Computed values

Q: What does r²SCAN give for C_O in cubic inverse perovskite Ca₃GeO (on 1 of 8 sublattice sites)?
A: The lattice parameter a is 4.733 Å, the mean dopant–neighbour distance over the 6 closest atoms is 2.365 Å and the change in cell volume per atom is 1.801 %.

Task: estimate the r²SCAN result for a (0001) slab of CrBa₃N₃ (#176) (10.8 Å thick).
Answer: ionization potential 2.11 eV

Q: What does PBEsol give for Ag₄Si (#114)?
A: The volume is 16.7 A^3/atom.

Task: estimate the PET-OMat-S (machine-learned potential) result for AuLa₄Br₅ (#12) (remark: without LO-TO splitting).
Answer: maximum zone-center phonon frequency (no LO-TO splitting) 151 cm^-1

Task: estimate the HSE06 result for PdRh₃ (#123).
Answer: density of states N(E) averaged over approximately EF ± 0.2 eV 1.067 states/eV per atom and avg. Fermi velocity vF 4.635 10⁵ m/s

Q: What does HSE06 give for TlLi₂AsSe₂S₂ (#42)?
A: The calculated E_gap is 1.98 eV.

Task: estimate the HSE06 result for Al_Sn in Sn₂In₂AgAu₇ (#12) (on 1 of 4 sublattice sites) (remark: doubtful).
Answer: density of states N(E) averaged over approximately EF ± 0.4 eV 0.323 states/eV per atom

Q: What does r²SCAN give for a (100) slab of AlCu₃Pt₄ (#12) (3.9 Å thick)?
A: The density of states N(E) averaged over approximately EF ± 0.2 eV is 0.430 states/eV per atom.

Q: What does r²SCAN give for neutral v_Zr (next to 2 Bi, 3 Ga and 10 Zr) in Bi₃Ga₃Zr₁₀ (#189) (32-site supercell, all Δμ = 0 relative to the elemental phases)?
A: The energy of formation is 3.05 eV.

Task: estimate the LDA result for a neutral Al vacancy (site 1 of 2) in InAlO3 (R3) (40-atom cell).
Answer: calculated largest eigenvalue gap in the neighborhood of the Fermi level 2.182 eV and calculated energy separation between the highest filled and lowest empty states 0.000 eV

Q: What does PBEsol give for Ag_Cu (next to 10 Cu and 2 Ir) in Cu₇Ir (#225) (on 1 of 28 sublattice sites)?
A: The density of states N(E) averaged over approximately EF ± 0.4 eV is 0.509 states/eV per atom.

Task: estimate the PBEsol result for a (100) slab of CrMoNb₆ (#139) (6.8 Å thick).
Answer: vacuum work function 4.62 eV

Task: estimate the r²SCAN result for a (110) slab of NiCoFe₃Mn (#99) (6.9 Å thick) (remark: doubtful: it includes the strain energy of another functional's geometry).
Answer: surface energy 1.80 J/m^2

Q: What does r²SCAN give for a neutral Si vacancy in ScFeSi (P4/nmm) (24-atom cell) (remark: doubtful)?
A: The mean outward NN displacement Δr around the defect is -0.240 Å and the largest atomic shift in the host crystal is 0.241 Å.

Q: What does PBEsol give for Mn₂SrF₆ (#162)?
A: The maximum local spin moment is 4.351 μB.

Task: estimate the optB88-vdW result for Pb_Ga in GaNi₄Zr (#216) (on 1 of 4 sublattice sites).
Answer: density of states N(E) averaged over approximately EF ± 0.4 eV 0.852 states/eV per atom